DFT results

Within r2SCAN with a full core hole, an O atom (neighbours Ga at 1.99 Å (which has 5 O), In at 2.12 Å (6 O), In at 2.19 Å (6 O), In at 2.19 Å (6 O)) in InGaZnO4 with an amorphous structure (no defects, quench #6, broadening = 1 eV, energy calibrated to expt. ZnO peak) (remark: such values missed their lab check; a learned potential made the glass) is found to have an O K-edge onset energy (σ = 0.25 Mb) of 532.30 eV, a spectral centroid Ec of the oxygen K-edge absorption in the range 528 to 548 eV of 538.61 eV, an oxygen K-edge absorption peak energy (1st of 3 peaks) of 534.3 eV, a hν at the 2nd of 3 O K-edge absorption maxima of 538.0 eV and an E_peak (O K-edge absorption, peak 3 of 3) of 540.0 eV.